Crystal	Space group	Functional	Result
NiMnSbO6	P-31c	r2SCAN+U	Ni 3d partial density of states at the Fermi level per eV per Ni atom 0.30; Mn 3d partial density of states at the Fermi level per eV per Mn atom 0.15; Sb 5s partial density of states at the Fermi level per eV per Sb atom 0.001; Sb 5p partial density of states at the Fermi level per eV per Sb atom 0.010; O 2p partial density of states at the Fermi level per eV per O atom 0.53
elpasolite-type (NH4)2NaCrF6	-	r2SCAN+U	mean local plus induced spin moment per Cr atom 3 μ_B